Computed values

1. HfSnS4(110) surface [Imma], 10.3 Å thin film: LAK (remark: doubtful: it includes the strain energy of another functional's geometry) surface energy 0.4 J/m2
2. Mg2Pb [P-3m1]: DFT-r2SCAN lattice constant a 3.380 Å, lattice constant c 7.632 Å
3. Sc2FeCoO6 [R3]: DFT-r2SCAN magnetic moment 0.9 μB/atom
4. SbAsI6 [R3], 2D sheet, layer number N = 1: r2SCAN+rVV10 computed smallest direct gap 2.341 eV
5. SrCo2As2(101) surface [I4/mmm], 7.5 Å thin film: DFT-PBE density of states within about 0.2 eV of the Fermi level 0.570 states/eV per atom, largest spin moment on one atom 0.000 μB
6. L10 NiFe [P4/mmm], (110) surface, 8.7 Å film: DFT-PBEsol (remark: doubtful) spin polarisation near the Fermi level -52.63 %
7. ordered Si0.5Ge0.5(100) surface [Iba2], 6.8 Å film with H-terminated surfaces: DFT-PBEsol surface energy relative to the bulk and H2 molecules 0.227 J/m²
8. C40 VSi2 [P6422], (0001) surface, 8.5 Å film: DFT-r2SCAN (remark: doubtful: it includes the strain energy of another functional's geometry) surface energy 2.1 J/m2